Simulation summary

At the r2SCAN+rVV10 level, AgInSeS (I212121) shows a density of 5.37 g/cm³, an energy above competing phases of 5 meV/atom and a cohesive energy of 3.42 eV/atom. At the DFT-r2SCAN level, the (130) surface of Ti3PtC (Cmcm) shows a surface energy of 2.0 J/m2. At the DFT-r2SCAN level, calcium titanium trioxide (CaTiO3) (R3c) shows a bulk modulus of 150 GPa. As measured, CaTiO3 (perovskite, Pnma) has a bulk modulus of 177 GPa (adiabatic). According to DFT-r2SCAN, Li2CuCoO4 (Imma) has a formation energy of -1.5 eV/atom. According to DFT-r2SCAN, C40 NbSi2 (P6222) has a mean surface energy of the equilibrium shape of 2.007 J/m², a flatness of the equilibrium shape of 1, an elongation of the equilibrium shape of 1.09, a sphericity of the equilibrium shape of 0.95 and a formation energy of a 5 nm particle of -0.305 eV per atom. According to the study of adsorption in HSE06+D4 (starting from r2SCAN's structures), the (001) surface of HfZrSb (I4/mmm) has an adsorption energy of H by HSE06+D4 of -0.241 eV. According to DFT-r2SCAN, the Ti6ZnGa (321) surface (Pm-3) has a work function of 3.6 eV. At the DFT-r2SCAN level, Sc2Rh5Te (Pbam) shows a bulk modulus of 185 GPa.